According to GW (G0W0 from r2SCAN), Au replacing Y (AuY) in Y$_2$C$_3$N$_6$ [P$\bar{1}$, no. 2] (site fraction 1/6) (remark: doubtful) has a calculated max. energy gap near E$_F$ of 1.682 eV.
According to HSE06, a neutral H interstitial (H$_\text{i}$) in Ti$_2$Si$_3$C$_5$ [Imm2, no. 44] (cell size N$_{atoms}$ = 50) has a calculated max. energy gap near E$_F$ of 1.484 eV and a calculated energy separation between the highest filled and lowest empty states of 0.000 eV.
At the HSE06+D3(BJ) level, a neutral Cl vacancy in AlCl3 [R-3] (32-atom cell) shows a calculated max. energy gap near E$_F$ of 3.297 eV, a calculated energy separation between the highest filled and lowest empty states of 2.057 eV, a total spin magnetic moment of the cell of 1 μ_B and a max. atomic spin moment m$_s$ of 0.089 μ_B.
According to GFN1-xTB (tight binding), Si$_{15}$C [Cmm2, no. 35] has a calculated max. energy gap near E$_F$ of 0.399 eV and a calculated energy separation between the highest filled and lowest empty states of 0.399 eV.
At the evGW@r2SCAN level, brownmillerite Sr$_2$In$_2$O$_5$ [Ima2, no. 46] shows a calculated max. energy gap near E$_F$ of 2.563 eV and a calculated energy separation between the highest filled and lowest empty states of 2.563 eV.
At the HSE06 level, PdSO4 [C2/c] shows a calculated max. energy gap near E$_F$ of 3.243 eV and a calculated energy separation between the highest filled and lowest empty states of 3.243 eV.
At the LDA level, Ta substituting for W in Ba2ZnWO6 [Fm-3m] (1 in 4) shows a calculated max. energy gap near E$_F$ of 2.856 eV and a calculated energy separation between the highest filled and lowest empty states of 0.000 eV.
At the LDA level, a neutral O vacancy (site 1 of 3) in CaNb2O6 [C2/m] (36-atom cell) shows a calculated max. energy gap near E$_F$ of 3.170 eV and a calculated energy separation between the highest filled and lowest empty states of 0.308 eV.
According to HSE06, a neutral Cs-on-K antisite (CsK) in Cs$_2$K$_2$CdP$_2$ [R$\bar{3}$m, no. 166] (cell size N$_{atoms}$ = 49) has a calculated max. energy gap near E$_F$ of 1.335 eV and a calculated energy separation between the highest filled and lowest empty states of 1.335 eV.
At the r2SCAN level, a neutral As-on-Sb antisite in Al5P2AsSb2 [Imm2] (70-atom cell) shows a calculated max. energy gap near E$_F$ of 1.091 eV and a calculated energy separation between the highest filled and lowest empty states of 1.091 eV.
At the HSE06 level, the neutral chlorine self-interstitial in RbNiInCl₆ [P312] (calculated in a cell of 27 atoms) shows a calculated max. energy gap near E$_F$ of 2.987 eV, a calculated energy separation between the highest filled and lowest empty states of 1.403 eV, a total spin magnetic moment of the cell of 7 μ_B and a max. atomic spin moment m$_s$ of 1.663 μ_B.
At the optB88-vdW level, an ultrathin sheet of Mo$_2$SSe$_3$ shows a calculated max. energy gap near E$_F$ of 1.483 eV and a calculated energy separation between the highest filled and lowest empty states of 1.483 eV.